Simulation summary

[DFT-r2SCAN] siderite (iron carbonate) [R-3c], +1% equibiaxial strain in (11-20): density of states within about 0.2 eV of the Fermi level = 0.827 states/eV per atom, spin polarisation near the Fermi level = -100 %, largest spin moment on one atom = 3.673 μB; vs measured: unstrained FeCO3 (calcite type, R-3c): ordered moment 5 μB (for Fe, neutron diffraction)
[DFT-PBEsol] InGa₃As₃Sb [Amm2]: bulk modulus = 59 GPa
[r2SCAN+rVV10] HfW₂CN₂ [P3m1], cell parameters taken from HfNb₂CN₂: density of states within about 0.2 eV of the Fermi level = 0.482 states/eV per atom
[DFT-PBE] HfWO₅ [Pmn2₁], under uniaxial strain of -1.5% in the [001] direction, other dimensions fixed: energy relative to the unstrained cell = 3.060 meV/atom, uniaxial stress, positive in tension = -4.135 GPa
[DFT-r2SCAN] GaAlAsBi [I2₁2₁2₁], -1% equibiaxial strain in (001): energy relative to the unstrained cell = 1.606 meV/atom, mean in-plane stress, positive in tension = -0.932 GPa
[PBE+D3(BJ)] Mg₃ZnSi₄N₈ [P1] (remark: doubtful: it includes the strain energy of another functional's geometry): formation energy = -1.20 eV/atom
[DFT-PBE] BiNi [P6₃/mmc], cell parameters taken from BiPd: density of states within about 0.2 eV of the Fermi level = 0.758 states/eV per atom, mean Fermi velocity = 5.368 10⁵ m/s, largest spin moment on one atom = 0.000 μB, Drude plasma energy (mean over directions) = 5.431 eV, Drude plasma energy (in the basal plane) = 5.606 eV, Drude plasma energy (along c) = 5.063 eV
[GFN1-xTB (tight binding)] In₂GaAlP₄ [I-4], +1% equibiaxial strain in (100): energy relative to the unstrained cell = 1.333 meV/atom, mean in-plane stress, positive in tension = 0.904 GPa
[DFT (LDA)] TaWSe₂Te₂ [P-6m2]: density of states within about 0.2 eV of the Fermi level = 0.547 states/eV per atom
[DFT (LDA)] PbI₂ (lead iodide), freestanding sheet: calculated band gap = 2.41 eV
[PBE+D3(BJ)] CuAlI₄, freestanding sheet, +1% equibiaxial in-plane strain: electron affinity = 4.27 eV
[DFT-PBEsol] Cr₂Tl [I4/mmm], ε_[001] = +1%, uniaxial: lowest optical phonon at the zone centre (negative if imaginary) = 122.4 cm⁻¹